First-principles data

[RPBE//r²SCAN+rVV10] α-cristobalite SiO2(101) with 4.9 single silanols per nm², reaction O-Hf(NEtMe)3* + NH3 → O-Hf(NH2)(NEtMe)2* + HNEtMe (co-reactant's ligand exchange; following O-H* + Hf(NEtMe)4 → O-Hf(NEtMe)3* + HNEtMe; the grafted Hf is bonded to one O and one OH of the surface), 1.63 nm² cell (remark: r2SCAN+rVV10 missed its lab check on barriers; a barrierless path may exist; a lower path may exist; other bonds change too): barrier height referenced to the adsorbed state = 1.41 eV, energy of the transition state above the separated reactants = 1.12 eV, reverse activation energy from the adsorbed products = 0.99 eV
[r²SCAN+rVV10] (111) surface of silicon with one H atop every top-layer Si atom, etch step Cl(g) → Cl (on the site's own Si), with the surface's Si-Si (the named bond) parted (the first reaction of Cl• near the Si-Si back bond of (*Si)2SiCl2; once the site has reacted with 1 HCl), 1.15 nm² surface cell (remark: this method missed its lab check on barriers; a barrierless path may exist; a structure isn't fully relaxed; another bond may react more easily; its electronic state is in doubt; semilocal DFT tends to lower or remove radicals' barriers; the etchant has already bound at the start; the path was followed in a higher electronic state; the saddle may be that of another motion): E_TS − E_IS = 0.27 eV
[rev-vdW-DF2//r²SCAN+rVV10] OH-terminated amorphous HfO2 (6.7 OH nm⁻²), reaction C4H10O3P* + H* → C4H10 + HO3P* at a full inhibitor layer of butylphosphonic acid (bound by BuPO3H2 + OH* → PC4H10O3* + H2O; 3.3 per nm²), 1.19 nm² supercell (remark: r2SCAN+rVV10 missed its lab check on layers' densities and losses; one patch of a glass that a learned potential made; other bonds change too): kinetic barrier = 3.33 eV, ΔE_rxn to the adsorbed products = 2.24 eV, E_rxn, separated final state = 2.74 eV, energy required to desorb the gaseous product = 0.50 eV
[optB88-vdW//r²SCAN+rVV10] amorphous Al2O3 with 7.2 OH per nm², reaction Mo(MeCp)(CO)2(NO) → Mo(MeCp)(CO)(NO)* + CO (Mo(MeCp)(CO)2(NO) = dicarbonyl(methylcyclopentadienyl)(nitrosyl)molybdenum), 1.11 nm² cell (remark: r2SCAN+rVV10 missed its lab check on barriers; one patch of a glass that a learned potential made; the slab has a lower form): surface reaction barrier starting from the adsorbed state = 1.26 eV, saddle-point energy relative to the isolated reactants = 0.03 eV
[rev-vdW-DF2//r²SCAN+rVV10] (0001) surface of GaN with hydrogen coverage outside the reaction site and a single silicon atom in the nearest like top-layer position not bonded to that site, reaction CH3* + H* → CH4(g) (recombinative desorption) at two neighbouring top atoms (Ga-CH3 and Ga-H), θ_H = 0.75 ML, cell area 1.05 nm² (remark: r2SCAN+rVV10 missed its lab check on barriers): activation energy barrier (E_a) = 2.49 eV, reverse activation energy from the adsorbed products = 0.59 eV
[HSE06-D3(BJ)//r²SCAN+rVV10] amorphous WO3 with 4.1 OH per nm² (a model of tungsten's native oxide), reaction SiMe2(NMe2)2 → SiMe2(NMe2)* + NMe2* (SiMe2(NMe2)2 = bis(dimethylamino)dimethylsilane), 1.46 nm² cell (remark: r2SCAN+rVV10 missed its lab check on barriers; one patch of a glass that a learned potential made): surface reaction barrier starting from the adsorbed state = 0.67 eV, saddle-point energy relative to the isolated reactants = -0.31 eV
[RPBE//r²SCAN+rVV10] 4H-polytype SiC, (000-1) surface with bilayer steps, remaining dangling bonds terminated by H, reaction SiH2Cl* + H* → SiH2* + HCl(g) (elimination from an adsorbed fragment; the group's Cl leaves with the other site's H, and its Si atom bonds to that site) at two neighbouring atoms of a step's edge (Si-SiH2Cl and Si-H), 2.62 nm² surface cell (remark: not checked against measurements): activation energy barrier (E_a) = 2.48 eV, reverse activation energy from the adsorbed products = 0.58 eV
[r²SCAN+rVV10] bare Cu(111), reaction [C4H9N]H* + RuO4 → [C4H9N]ORuO2(OH)* at a full inhibitor layer of butylamine (bound by BuNH2 → C4H10N* + ½ H2; 6.1 per nm²), 1.48 nm² cell (remark: not checked against measurements; an unconfirmed saddle; the adsorbed precursor is ionized, so this holds only at about one per cell): surface reaction barrier starting from the adsorbed state = 1.31 eV
[HSE06-D3(BJ)//r²SCAN+rVV10] bare monoclinic ZrO2(-111), etch step CCl4(g) → CCl3 (near the surface, with no covalent bond to it) + Cl (on 1 Zr), where the CCl3 is held as a cation (CCl4 breaking its C-Cl bond), 1.33 nm² cell (remark: not checked against measurements): E(TS) − E(adsorbed state) = 1.30 eV, ΔE_TS (relative to the separated reactants) = 0.42 eV, transition-state energy relative to the final state, E_TS − E_FS = 0.11 eV, E_a,overall (largest rise from any state to a later one) = 1.30 eV
[RPBE//r²SCAN+rVV10] hydroxylated anatase TiO2(001) with 4.7×10¹⁴ cm⁻² terminal OH groups, reaction O-H* + SiCl4 → O-SiCl3* + HCl (first ligand exchange), 1.28 nm² surface cell (remark: r2SCAN+rVV10 missed its lab check on barriers; a lower path may exist; a more strongly bound state lies off this path; the saddle covers only part of the step): barrier height referenced to the adsorbed state = 1.06 eV, ΔE‡_overall, largest rise from any state to a subsequent one, desorption step included = 1.30 eV
[rev-vdW-DF2//r²SCAN+rVV10] bare TiN(100) surface, reaction MoOCl4 → MoOCl3* + Cl* at a full inhibitor layer of pyridine (bound by pyridine → C5H4N* + ½ H2; 4.5 per nm²), 1.78 nm² supercell (remark: not checked against measurements; its electronic state is in doubt; the adsorbed precursor is ionized, so this holds only at about one per cell): surface reaction barrier starting from the adsorbed state = 0.97 eV
[optB88-vdW//r²SCAN+rVV10] a-Si3N4 surface bearing 4.3 NH2 groups and 4.3 NH groups per nm², reaction N-H* + SiPh(OMe)3 → N-SiPh(OMe)2* + MeOH (SiPh(OMe)3 = trimethoxy(phenyl)silane), 1.16 nm² supercell (remark: r2SCAN+rVV10 missed its lab check on barriers; its edge-sharing tetrahedra may be unusually reactive; one patch of a glass that a learned potential made; the adsorbed and transition states count from slightly different forms of the surface; the slab has a lower form): surface reaction barrier starting from the adsorbed state = 1.38 eV
[r²SCAN+rVV10] chlorine-passivated Ge(100)-2×1 surface with one chlorine atom on each dimer atom, etch step (*Ge)2(*GeCl)GeCl + H2O(g) + H2O(g) → (*Ge)2(*GeCl)Ge(OH) + HCl(g) + H2O(g) (H2O replacing Cl, with a second H2O as the proton's relay), 1.28 nm² surface cell (remark: this method missed its lab check on barriers; a higher saddle may lie on the way; a lower path may exist; the saddle may be that of another motion): E_act (adsorbed reactants → TS) = 0.93 eV, ΔE_TS vs. isolated reactants = -0.19 eV, backward barrier from a reaction intermediate = 0.18 eV, ΔE_overall (maximum of later-state minus earlier-state energy, incl. desorption) = 1.65 eV
[r²SCAN+rVV10] OH-terminated amorphous Ta2O5 (4.7 OH nm⁻²), reaction O-H* + Ru(EtCp)(dmpd) → O-Ru(EtCp)* + Hdmpd (Ru(EtCp)(dmpd) = (2,4-dimethylpentadienyl)(ethylcyclopentadienyl)ruthenium), 1.27 nm² supercell (remark: this method missed its lab check on barriers; a lower path may exist; one patch of a glass that a learned potential made; the saddle may be that of another motion; the slab has a lower form): surface reaction barrier starting from the adsorbed state = 0.70 eV, saddle-point energy relative to the isolated reactants = -0.77 eV
[rev-vdW-DF2//r²SCAN+rVV10] bare Mo(110), reaction [C6H5N]H* + MoO2Cl2 → [C6H5N]MoO2Cl* + HCl at a full inhibitor layer of aniline (bound by aniline → C6H6N* + ½ H2; 2.6 per nm²), 1.54 nm² cell (remark: not checked against measurements; the adsorbed precursor is ionized, so this holds only at about one per cell): surface reaction barrier starting from the adsorbed state = 1.59 eV
[ωB97M-V//r²SCAN+rVV10] Cl-terminated Si0.5Ge0.5(100)-(2×1) (one Cl per dimer atom), reaction AsH3 → AsH2* + H*, 1.22 nm² supercell (remark: r2SCAN+rVV10 missed its lab check on barriers; one random arrangement of the alloy): surface reaction barrier starting from the adsorbed state = 1.82 eV, saddle-point energy relative to the isolated reactants = 1.65 eV